Computed values

Q: What does DFT-HSE06 give for Mn_In in bixbyite diindium trioxide (charge 0, spin 2, on the In site with 6 O at a mean 2.19 Å, about C2 symmetry, nucleus: In with 6 O at 2.14 to 2.20 Å, 3.39 Å from the atom with the most spin, mean of 2 alike) (remark: the isotropic part lacks core polarization)?
A: The ¹¹⁵In hyperfine A-tensor eigenvalue with the smallest absolute value is 8.55 MHz, the ¹¹⁵In A-tensor principal component (middle in magnitude) is 9.16 MHz and the ¹¹⁵In HFC tensor principal value of greatest magnitude is 10.4 MHz.

Q: What does DFT-HSE06 give for a N_O-Sn_Ga pair in indium gallium zinc oxide (InGaZnO4) (space group P2/m) (Ga and Zn ordered in rows, charge +1, spin 1/2, on the O site with 2 Ga and 2 Zn at a mean 2.03 Å, about C1 symmetry, nucleus: In with 6 O at 2.13 to 2.25 Å, 3.31 Å from the atom with the most spin) (remark: the isotropic part lacks core polarization)?
A: The ¹¹⁵In hyperfine A-tensor eigenvalue with the smallest absolute value is -19.6 MHz, the ¹¹⁵In A-tensor principal component (middle in magnitude) is -19.7 MHz and the ¹¹⁵In HFC tensor principal value of greatest magnitude is -20.5 MHz.